DFT results

* one Br atom on free-standing monolayer 1H-WS2 with a double S vacancy spanning both faces at minimum separation: transition-state theory on rev-vdW-DF2 on r2SCAN+rVV10 geometries (remark: not checked against measurements; bonds of the sheet break open; new bonds form within the sheet; an electronic state is unsure; the atom probably desorbs more easily than it passes; rough, by a factor of ten or more; no tunnelling) log10 of the rate of crossing the barrier through the sheet in s⁻¹ (from where it lands, 25 °C) -67.6, log10 of the rate of crossing the barrier through the sheet in s⁻¹ (from where it lands, 400 °C) -23.0
* one He atom on free-standing graphene with a divacancy whose 4 rim atoms each carry one H: transition-state theory on rev-vdW-DF2 on r2SCAN+rVV10 geometries (remark: not checked against measurements; rough, by a factor of ten or more; no tunnelling) log10 of the rate of crossing the barrier through the sheet in s⁻¹ (per opening, from the gas at 1 bar, 25 °C) -26.0, log10 of the rate of crossing the barrier through the sheet in s⁻¹ (per opening, from the gas at 1 bar, 400 °C) -7.8
* atomic chlorine (one atom) on a freestanding monolayer h-BN nanosheet with a single N-site vacancy, relaxed defect not equivalent on both faces, the upper face chosen by convention: transition-state theory on RPBE-D3(0) on r2SCAN+rVV10 geometries (remark: not checked against measurements; the atom probably desorbs more easily than it passes; assumes that the spin changes freely; rough, by a factor of ten or more; no tunnelling) log10 of the rate of crossing the barrier through the sheet in s⁻¹ (from where it lands from above, 25 °C) -83.1, log10 of the rate of crossing the barrier through the sheet in s⁻¹ (from where it lands from above, 400 °C) -30.1
* free-standing 1H-WSe2 monolayer with one top-face Se monovacancy and a single Ne atom on the sheet: transition-state theory on RPBE-D3(0) on r2SCAN+rVV10 geometries (remark: not checked against measurements; bonds of the sheet break open; new bonds form within the sheet; rough, by a factor of ten or more; no tunnelling) log10 of the rate of crossing the barrier through the sheet in s⁻¹ (per opening, from the gas at 1 bar, 25 °C) -119.3, log10 of the rate of crossing the barrier through the sheet in s⁻¹ (per opening, from the gas at 1 bar, 400 °C) -49.3